First-principles data

HSEsol+SOC predicts that PbCdS2 in P1, triclinic has a calculated widest DOS gap near the Fermi level EF of 1.328 eV and a calculated energy of the lowest unoccupied state relative to the highest occupied state of 1.328 eV.